{"formula": "SrGe2I6", "case": "neutral germanium-on-iodine antisite defect (GeI) (next to 1 Ge and 2 Sr) in a sheet, 27-atom cell, from the pure elements", "xc": "GAM", "remark": "doubtful: it includes the strain energy of another functional's geometry", "formation energy [eV]": 3.90}
{"formula": "Fe2CoPt3 intermetallic", "sg": "P2/m, no. 10", "xc": "PBEsol", "frequency of the lowest Γ-point optical mode (negative values denote imaginary frequencies) [1/cm]": 73.76}